DFT results

FeBe2 (Fd-3m)
functional: DFT-r2SCAN
D_calc: 4.73 g/cm3
energy relative to competing phases: 6 meV/atom
atomization energy per atom: 4.31 eV/atom
DOS at the Fermi level: 0.31 per eV per atom
experiment: FeBe2 (P63/mmc): density 4.632 g/cm³ (X-ray density)